DFT results

r2SCAN gives an isolated Rh atom dissolved interstitially in a-C:H (H atomic fraction 36%) (for q = -1, averaged over cells with only the lowest-energy site of each counted) (remark: this method missed its lab check; the glass is a bond-switching model) a nearest-neighbor distance of Rh of 1.98 Å.
PBEsol gives substitutional Rh on the Ag site at the 1/2⟨110⟩ edge dislocation in Ag (silver) [Fm-3m, No. 225] (dislocation with b = 1/2⟨110⟩ lying along ⟨112⟩ in the (111) slip plane, defect–image distance 9.9 Å along the line) a nearest-neighbor distance of Rh at the dislocation core of 2.76 Å, a Löwdin atomic charge of Rh at the dislocation core of -0.34 e, a separation between the most favourable binding site and the centre of the dislocation core of 6.4 Å and an excess Voronoi volume of its most stable site in the clean dislocation core of -2.1 %.
r2SCAN gives Rh interstitial in a-Si2N2O (for q = +2, averaged over cells with only the lowest-energy site of each counted) (remark: this method missed its lab check; a learned potential made the glass; the guest binds to a flaw of the glass in some cells) a nearest-neighbor distance of Rh of 2.08 Å.
r2SCAN predicts that Rh interstitial in a-LaAlO3 (for q = +2, averaged over cells with only the lowest-energy site of each counted) (remark: this method missed its lab check; a learned potential made the glass) has a nearest-neighbor distance of Rh of 2.02 Å.
r2SCAN gives Rh interstitial in a-Ge2As3Se5 (for q = +3, averaged over cells with only the lowest-energy site of each counted) (remark: this method missed its lab check; a learned potential made the glass; the guest binds to a flaw of the glass in some cells) a nearest-neighbor distance of Rh of 2.46 Å.